{"compound": "tetragonal Na4BaS2Cl2", "space_group": "#123", "method": "PW91", "mean electron mass [m_e]": 0.38}